Formula & Space group & Case & Theory & Remark & Result \\
\hline
As$_2$SeZn$_4$ & No. 63 & Ge replacing As (6-fold site), 1 in every 8 substituted & TM & doubtful: it includes the strain energy of another functional's geometry & substitution energy 1.18 eV \\
Ag$_2$AuSn & No. 63 & - & r²SCAN & doubtful: the cell and its end members may not have kept one structure & ΔE$_{mix}$ vs. Cmcm Au$_3$Sn and Cmcm Ag$_3$Sn -18.49 meV/atom \\
Al$_2$As$_7$Ga$_5$ & No. 119 & - & GGA-PBEsol & - & theoretical largest energy gap near the Fermi level 0.777 eV; theoretical electronic gap between occupied and empty levels 0.777 eV \\
AgBaI$_3$ & No. 12 & (001) surface plane, d$_{slab}$ = 15.2 Å & GGA-PBEsol & - & E$_{vac}$ − E$_{CBM}$ 2.54 eV \\
LaMgPt & No. 129 & (100) surface plane, d$_{slab}$ = 4.2 Å & r²SCAN & - & N(E) within ~0.2 eV of E$_F$ 0.717 states/eV per atom \\
Ru$_{12}$W & No. 204 & (001) surface plane, d$_{slab}$ = 10.7 Å & HISS & doubtful: it includes the strain energy of another functional's geometry & specific surface energy 3.14 J m⁻² \\
Cr3N & P6322 & (11-20) surface, 6.9 Å film & GGA-PBEsol & - & workfunction 3.81 eV \\
La4Pt3Au & Pmm2 & neutral Au-on-Pt antisite (site 3 of 3), 32-atom cell & r²SCAN+SOC & - & N(E) within ~0.4 eV of E$_F$ 0.721 states/eV per atom \\
AlCo$_2$NiPt$_2$ & No. 12 & (010) surface plane, d$_{slab}$ = 5.5 Å & vdW-DF-cx & doubtful: it includes the strain energy of another functional's geometry & specific surface energy 2.57 J m⁻² \\
K2NiF4-type distrontium ruthenate & - & H replacing O (next to 1 Ru), 1 in every 20 substituted & SG4 & doubtful: the average over energy may be far from the value at the Fermi level itself, and can even change the other way & N(E) within ~0.4 eV of E$_F$ 0.474 states/eV per atom \\
Ag$_8$Au & No. 139 & (100) surface plane, d$_{slab}$ = 4.3 Å & r²SCAN & - & ⟨d$_{NN}$⟩ 2.810 Å; slab thickness between the outermost nuclei 2.779 Å; smallest interatomic separation 2.776 Å \\
Co$_2$Ru$_3$ & No. 164 & - & HSE & - & theoretical energy gap 0.00 eV \\
Nb$_3$Pd & - & thin (010)-oriented layer, ~9 Å thick ({110} of the parent cubic lattice), outermost Nb replaced by Zr & rev-vdW-DF2 & - & theoretical energy gap 0.00 eV \\
Zr2Ti2CrN5 & R3m & neutral Ti-on-Zr antisite (site 2 of 2), 40-atom cell & BEEF-vdW & - & N(E) within ~0.4 eV of E$_F$ 0.389 states/eV per atom; electron spin polarization in an energy window around E$_F$ -4.79 %; total magnetic moment per cell 9.115 μ_B; highest spin magnetic moment among all atomic sites 2.441 μ_B \\
Ir$_4$Nb$_5$Pd & No. 123 & (101) surface plane, d$_{slab}$ = 8.4 Å & r²SCAN+SOC & - & theoretical energy gap 0.00 eV \\
Ba$_3$Fe$_2$O$_9$Zr & No. 164 & K replacing Ba (site 2 of 2), 1 in every 9 substituted & PBEsol+DMFT & doubtful: the cells may differ in a second way, such as a distortion that only some of them made, so their differences needn't come from the stated change & largest long-lived d-shell local moment in the paramagnetic state 4.550 μ_B; largest equal-time local magnetic moment of any d shell 4.597 μ_B \\